{"formula": "Zn(Me-amd) adsorbed on Cu(111)", "case": "Me-amd: N,N'-dimethylacetamidinate", "xc": "r²SCAN+rVV10//rev-vdW-DF2", "remark": "the same calculation in rev-vdW-DF2 missed its lab check", "formation energy referenced to solid Zn and gas-phase CH₄, NH₃ and H₂ [eV]": 4.17}